Calculated properties

formula  symmetry  system  theory  result
O2 Se1  No. 1  -  r²SCAN+D3(BJ)  calculated smallest direct gap 4.013 eV
C3 Mg2  No. 58  -2% biaxial strain in the (001) plane  r2SCAN meta-GGA  CBM effective mass 0.47 mₑ
Cl3 Rb1  No. 166  -  TASK  calculated band gap 3.33 eV
VMnGaC  P63mc  -  DFT-LDA  electronic DOS in a window of about ±0.2 eV centered on the Fermi energy 0.850 states/eV per atom; spin polarization near EF 34.91 %; max. atomic spin moment ms 1.234 μ_B; magnetocrystalline anisotropy energy (positive for an easy axis) -0.035 meV per atom; magnetocrystalline anisotropy energy density (positive for an easy axis) -0.510 MJ/m³; atomic orbital magnetic moment (most magnetic element) 0.007 μ_B